## Pd3Ag in Pm-3m, -2.25% biaxial strain in the (001) plane
PBEsol results
density of states within about 0.2 eV of the Fermi level: 1.019 states/eV per atom
mean in-plane stress, positive in tension: -4.595 GPa

## ordered Cd0.5Zn0.5Se in P-4m2
SevenNet-l3i5 (machine-learned potential) results
volume: 26.7 Å³/atom

## CaTiPt2In in I-4m2
OFR2 results
volume: 20.4 Å³/atom

## LaPdGeC in P4/nmm
PBEsol results
lowest optical phonon at the zone centre (negative if imaginary): 85.72 cm⁻¹
resistivity from phonons at 300 K (in the basal plane): 49.93 μΩ cm
resistivity from phonons at 300 K (along c): 40.82 μΩ cm
electron-phonon coupling constant λ: 0.643
electrons' mean free path at 300 K: 4.337 nm

## LaTiTaO6 in P-31c
PBEsol results
energy of formation: -3.24 eV/atom

## NbW3CN3 in Pmm2
r²SCAN-L results
energy of formation: -0.52 eV/atom

## TcNiPdSe6 in P312
r²SCAN+rVV10 results
lowest optical phonon at the zone centre (negative if imaginary): 57.64 cm⁻¹

## MgTa2Sn in P4/mmm
optB86b-vdW results
lowest optical phonon at the zone centre (negative if imaginary): 117.4 cm⁻¹